amorphous InGaZnO$_4$ with a low mass density of 4.75 g cm⁻³, O atom (of a hydroxyl; neighbours Zn at 1.96 Å (which has 4 O), In at 2.22 Å (5 O); H at 0.963 Å; 0.96 Å from the defect) at interstitial H (charge -1; as a hydroxyl; nearest metals Zn at 2.4 Å, In at 2.7 Å, Ga at 3.0 Å, Zn at 3.4 Å and Zn at 4.0 Å) / r²SCAN ΔSCF (remark: a learned potential made the glass; metals trap two of the electrons, and in HSE06 such forms are almost never as stable as charge +1; includes a lasting rearrangement of the glass; without the cell's charged background, about 0.2 eV higher per unit of positive charge) / O 1s chemical shift in binding energy, referenced to the average of all O sites in the defect-free film 1.41 eV